DFT-PBEsol predicts that Mg3ZnSe3S in Amm2 has a mean Se–neighbor distance (6 nearest neighbors) of 2.708 Å.
DFT-PBE predicts that Te3SeO12 in P-1 has a mean Se–neighbor distance (6 nearest neighbors) of 1.857 Å.
DFT-PBE predicts that La3Se2S in Immm has a mean Se–neighbor distance (6 nearest neighbors) of 3.044 Å.